First-principles data

Formula & Symmetry & System & Functional & Remark & Result \\
\hline
isolated Ta adatom at the A-type step (square microfacet) of Ru(0001) & - & - & transition-state theory on RPBE with PBEsol's prefactor & the same calculation in r2SCAN+rVV10 missed its lab check on barriers & terrace hopping rate per path at 25 °C 26000 s⁻¹; terrace hopping rate per path at 100 °C 1e+06 s⁻¹; terrace hopping rate per path at 250 °C 6.5e+07 s⁻¹; terrace hopping rate per path at 400 °C 6.5e+08 s⁻¹ \\
OH-terminated α-cristobalite SiO2(101) bearing 4.9 single Si–OH groups per square nanometer & - & N atom (in C6H19GaHfN3O2; bonded to 2 C and Hf; one of 3 alike) of the adsorbed product of the step Ga-O-H* + Hf(NMe2)4 → Ga-O-Hf(NMe2)3* + HNMe2 (earlier: GaMe3 binds at O-H and loses Me as CH4, then H2O replaces the grafted group's Me with OH, releasing CH4 (twice)), coverage = 0.61/nm2 & PBEsol ΔSCF on r2SCAN+rVV10 geometries & its lab check passed, but had no case like this; the product may have lower forms & N 1s BE (vs. E_vac of the adsorbate-free surface, one-point calibration to experiment) 403.45 eV \\
Ti-for-Zr substitution in a monoclinic ZrO2(010) stack with TiN(001) electrodes on both sides and 5.5 extra O per nm² & - & site in the monoclinic-phase ZrO2 film with 7 O bonds, 10.7 Å from the electrode's outermost plane at interface 1, 9.2×10¹³ cm⁻² & HSE06 hybrid DFT & one site in one model & charge state q(E_F = E_F,electrode) 0.00 e; Bader electron transfer from the defect to the electrode -0.02; d(Ti–O), shortest bond of the Ti atom 1.84 Å; net atomic charge of Ti from Bader analysis 2.43 e \\
surface reaction Al(CH3)3I(ads) + MoO2I(ads) → Al(CH3)2I(ads) + MoO2(CH3)I(ads) on Mo(321) & - & - & harmonic transition-state theory on optB88-vdW//rev-vdW-DF2 & the same calculation in rev-vdW-DF2 missed its lab check on barriers; only an estimate, as no saddle converged; further bonds break past the saddle & log10 k_fwd (s⁻¹ per site, unit coverages) at 200 °C -1.3; log10 k_fwd (s⁻¹ per site, unit coverages) at 300 °C 1.0; log10 k_fwd (s⁻¹ per site, unit coverages) at 400 °C 2.6; log10(k_rev/s⁻¹) at 300 °C, per site at unit coverages -7.7 \\
reaction SbCl5(g) + e⁻ → SbCl4(g) + Cl⁻(g) & - & - & PBE0-D3(BJ)//ωB97X-D3(BJ) & not checked against measurements & thermochemical onset at 0 K -1.20 eV \\
m-Hf0.5Zr0.5O2 (space group P21/c) with substitutional Al at 12.5% and Ge at 6.25% of cation sites plus charge-compensating vacancies at 3.12% of O sites & - & fully relaxed Hf13Zr13Al4Ge2O62 supercell, one special quasi-random structure & r2SCAN+rVV10 & not checked against measurements & smallest of the three pseudocubic lattice parameters 5.079 Å; second-longest pseudocubic lattice parameter 5.103 Å; longest cell edge in the pseudocubic setting 5.274 Å \\
gas-phase dissociative ionization e⁻ + ZrCl3(Me-amd) → ZrCl2(Me-amd) + Cl⁺ + 2 e⁻ & - & Me-amd: N,N'-dimethylacetamidinato & B2GP-PLYP-D3(BJ)//ωB97X-D3(BJ) & not checked against measurements & thermochemical onset at 0 K 17.71 eV \\
N at the Cu/TiN coincidence interface (Cu(111) ∥ TiN(111), N-terminated) & - & Γ = 1/0.66 atoms/nm², 4:3 interface supercell, twisted by 30°, TiN lattice strained -2.4% and -2.4% & RPBE & the same calculation in r2SCAN missed its lab check; an idealized interface, with no sites tried inside the TiN & Rice-Wang strengthening energy per solute atom (positive = strengthening, negative = embrittling), solute remaining on the Cu surface -0.58 eV \\
amorphous TiO2 surface bearing 4.1 OH groups per nm² & - & reaction O-H* + MoCl5 → O-MoCl4* + HCl at a full inhibitor layer of acetic acid (bound by AcOH + OH* → C2H3O2* + H2O; 4.1 per nm²), less one molecule per cell,, lateral cell area: 1.46 nm² & HSE06-D3(BJ)//r2SCAN+rVV10 & not checked against measurements; one patch of a glass that a learned potential made & overall energy change of reaction from isolated reactants to isolated products -1.27 eV \\
gas-phase dissociative ionization e⁻ + SiF(OMe) → SiF + OCH3⁺ (rearranged) + 2 e⁻ & - & - & B2GP-PLYP-D3(BJ)//ωB97X-D3(BJ) & not checked against measurements & thermochemical onset at 0 K 12.14 eV \\
amorphous In-Ga-Zn oxide (In:Ga:Zn = 1:3:2) & - & Zn atom (bonded to 4 O at 1.93 to 2.09 Å), defect-free, quenched sample 1 & r2SCAN meta-GGA & such values missed their lab check; a learned potential made the glass; the sign means little, as η is near 1 & ⁶⁷Zn NQCC (C_Q) 19.2 MHz; electric field gradient asymmetry parameter 0.91 \\
bare Ru(0001) versus AlN(0001), with NH2 on three in four of the top Al atoms and NH3 on the rest & - & initial uptake of tricarbonyl(trimethylenemethane)ruthenium after the inhibitor aniline (100 Pa; a layer with a one-molecule gap in each cell wherever it stays), precursor at 10 Pa & transition-state theory on rev-vdW-DF2//r2SCAN+rVV10 (no better than guessing on published processes) & this method missed its lab check on sticking probabilities; first steps on ideal surfaces, not a film's selectivity; this approach missed its lab check on selectivity; uptake on AlN may be too low; uptake on Ru(0001) may be too high & log10 uptake rate on Ru(0001) minus log10 uptake rate on AlN at 150 °C 20.4; log10 uptake rate on Ru(0001) minus log10 uptake rate on AlN at 250 °C 17.3; log10 uptake rate on Ru(0001) minus log10 uptake rate on AlN at 350 °C 15.1 \\
the gas-phase dissociative ionization e⁻ + SiMe3(NCO) → SiMe2(NCO)⁺ + CH3 + 2 e⁻ & - & - & PBE0-D3(BJ)//ωB97X-D3(BJ) & not checked against measurements & thermochemical onset at 0 K 10.39 eV \\
gas-phase dissociative ionization e⁻ + Ru(CO)(CNMe) → Ru(CO)⁺ + CNMe + 2 e⁻ & - & CNMe: methyl isocyanide & B2GP-PLYP-D3(BJ)//ωB97X-D3(BJ) & not checked against measurements; a ground state's spin is unsure & thermochemical onset at 0 K 9.85 eV \\
Si DB backed by three Si atoms near the Si(001)/Al2O3 interface & - & 0.9 Å into the Si from interface 1, the upper (001) face of Si against Al2O3, total charge +1, reaction: Si-H + H in a bond of the channel → bare Si + H2 & HSE06 hybrid DFT & one path at one site in one model; an end point may not be fully relaxed; more than one step, with one saddle converged; this method missed its lab check & energy of the transition state with respect to a lone neutral dangling bond, a free H2 molecule and a hole at the Si VBM 0.35 eV \\
hydrogenated amorphous silicon nitride (a-SiN:H, 20 at.% H, Si44N62H26 supercell) & - & one Ne atom, lowest-energy solute site in one amorphous cell, centred 2.27 Å from the nearest atom of the solute-free host, minimum solute–host separation r(Ne–H) = 2.31 Å & PBE0-D3(BJ) on r2SCAN+rVV10 geometries & not checked against measurements; the glass is a bond-switching model & energy of solution from the gas phase (negative if energetically favourable) 0.03 eV \\
a free-standing (110) film of 8 cation layers cut from polar orthorhombic (Pca21) Hf0.5Zr0.5O2 & - & polar axis c, Hf and Zr in alternate planes, with 5 H2O taken up on each face per 37 Å² cell & r2SCAN+rVV10 & not checked against measurements; some molecules are loosely bound and turn easily; sensitive to the arrangement of H; the k-mesh can miss a band edge & mean ionization potential (IP) of the top and bottom surfaces 5.81 eV; electron affinity averaged over both surfaces 1.09 eV; theoretical energy gap (counting any surface states) 4.72 eV \\
loss of one Cl atom from adsorbed Al(C2H5)3Cl to the Al/Co-terminated CoAl(110) surface, leaving Al(C2H5)3* and Cl* & - & - & rev-vdW-DF2 & this method missed its lab check & transition-state energy relative to the adsorbed reactant 0.08 eV \\
amorphous ternary oxide containing gallium and zinc in a mole ratio of 2 to 1 & - & Ga atom (neighbours O at 1.80, 1.80 and 1.92 Å; nearest metal Ga at 2.80 Å; 1.65 Å from the defect) with the most spin in its sphere at an O vacancy holding one H (charge 0; as H on metal; the missing O was bonded to 2 Ga and 1 Zn; nearest metals Ga at 1.6 Å, Ga at 1.8 Å, Zn at 2.1 Å, Ga at 3.2 Å and Ga at 3.3 Å) & r2SCAN meta-GGA & a learned potential made the glass; this form is never the stable one in HSE06 & site-projected s spin magnetisation (PAW sphere) 0.055 electrons; p-orbital spin population in the atom's PAW sphere 0.093 electrons; d-orbital spin population in the atom's PAW sphere 0.015 electrons \\
I atom transfer from adsorbed Al(C2H5)I to the Al-terminated θ-CuAl2(001) surface, leaving Al(C2H5)* & - & - & optB88-vdW//rev-vdW-DF2 & the same calculation in rev-vdW-DF2 missed its lab check; the saddle has no imaginary mode on a rigid slab & transition-state energy relative to the adsorbed reactant 0.30 eV \\
the gas-phase dissociative ionization e⁻ + Si(NCO)2 → Si(NCO) + NCO⁺ + 2 e⁻ & - & - & B2GP-PLYP-D3(BJ)//ωB97X-D3(BJ) & not checked against measurements & thermochemical onset at 0 K 16.54 eV \\
hexagonal BN & - & oxygen substitutional on nitrogen (ON), at the measured lattice, charge 0, spin 1/2, about Cs symmetry, nucleus: N with 3 B at 1.42 to 1.47 Å, 1.47 Å from the atom with the most spin, mean of 2 alike & r2SCAN on HSE06 geometries & - & e²Qq/h (¹⁴N) -0.61 MHz; ∫(ρ↑ − ρ↓) dV over the atom's Voronoi cell 0.022 electrons \\
clean Si(001)-(2×1) surface, ε_xx = ε_yy = −1.5% & - & reaction Te (adatom) + Si (top layer) → Te (top layer) + Si (adatom) (an adatom's exchange into the top layer), 2.29 nm² slab cell & transition-state theory on rev-vdW-DF2//r2SCAN+rVV10 & not checked against measurements & lg(k/s⁻¹) at 400 °C 0.8; lg(k/s⁻¹) at 600 °C 3.6; lg(k/s⁻¹) at 800 °C 5.3; lg(k/s⁻¹) at 1000 °C 6.5 \\
interstitial S in the Ir(111) subsurface & - & 1.7 S/nm², most stable site at a depth of 2.15–4.3 Å & BEEF-vdW on rescaled rev-vdW-DF2 geometries & the same calculation in rev-vdW-DF2 missed its lab check on pure metals; a host atom moved far off its site & absorption energy (μ_S = E(H2S) − E(H2), gas-phase references, exothermic negative) 4.23 eV; ΔE relative to on-surface S 6.34 eV \\
rocksalt MgO & - & iron substitutional on magnesium (FeMg), charge state +1, 5 unpaired electrons, free-carrier scattering neglected, defect concentration 1 × 10²⁰ cm⁻³ & r2SCAN + T-matrix and Boltzmann transport & this method missed its lab check on dopants that give free carriers; the defect's scattering is probably a little low; leaves out scattering by the defect's spin or reorientation & relative reduction in κ_ph (300 K) 15 %; extra thermal resistivity at T = 300 K 3.3 m K/kW \\
perovskite-type SrTiO3 & - & coherent epitaxial (001) film on LaNiO3 substrate, space group I4cm, axes a_pc ≤ b_pc & PBEsol on r2SCAN+rVV10 geometries & this method missed its lab check & clamped-ion permittivity ε_∞,a 6.22; ε^∞_bb 6.22; ε_∞ along c 5.67 \\
Br2 adsorption complex on Si0.5Ge0.5(100)-(2x1) at an hydrogen coverage of one atom per dimer atom & - & coverage 0.82 per nm², reacted: split into Br (on Ge) and Br (on Si), 1 Br-Br bond opened & HSE06-D3//r2SCAN+rVV10 & not checked against measurements; one random arrangement of the alloy; other products may be lower & reactive adsorption energy E_ads vs. gas-phase adsorbate (more negative = stronger binding) -2.84 eV \\
(2×1) phase of Br-covered Si(001) & - & neutral As atom on Si's site, 2.36 nm² slab cell & RPBE//r2SCAN+rVV10 & r2SCAN+rVV10 missed its lab check & segregation energy from the ninth to the sixth atomic layer, negative if favourable 0.01 eV; segregation energy from the ninth atomic layer to the top atomic layer, with that site's Br gone to the gas as ½ Br2 (negative if favourable) -0.14 eV \\
Na1 Si6 & Cmcm & crystal structure from r²SCAN, cell edges a, b, c in order of increasing length & DFT (PBEsol) & - & G/A (ballistic) across (001) 0.279 ×10¹⁵ S/m²; G/A (ballistic) across (100) 0.449 ×10¹⁵ S/m²; G/A (ballistic) across (010) 0.172 ×10¹⁵ S/m²; G/A (ballistic) across (110) 0.428 ×10¹⁵ S/m²; G/A (ballistic) across (101) 0.440 ×10¹⁵ S/m²; G/A (ballistic) across (011) 0.214 ×10¹⁵ S/m² \\
Ir3/Pt(111) & - & lowest-lying isomer found, unreacted with the support & r2SCAN+rVV10 & this method missed its lab check; includes a change of the slab's own moment; the program warned about an electronic state & −E_form per atom of the adsorbed cluster, relative to isolated adatoms (positive = stable) 0.73 eV; detachment energy of one atom to an isolated adatom 1.20 eV \\
anatase cell of 8 TiO2 units with 4 of its titanium atoms replaced by germanium & - & single SQS, zero stress, space group P2221 & r2SCAN+rVV10 & not checked against measurements & effective coordination number of Ti 6; maximum titanium offset with respect to its site in the ideal structure 0.03 Å; maximum oxygen offset with respect to its site in the ideal structure 0.11 Å \\
neutral Cl atom interacting with a neutral Cs atom in vacuum & - & putative electronic ground state & scalar-relativistic r2SCAN & - & E_HOMO at R = 1.2 Å -2.57 eV; E_HOMO at R = 1.3 Å -2.23 eV; E_HOMO at R = 1.4 Å -2.66 eV; E_HOMO at R = 1.5 Å -2.61 eV; E_HOMO at R = 1.6 Å -2.53 eV; E_HOMO at R = 1.8 Å -2.99 eV \\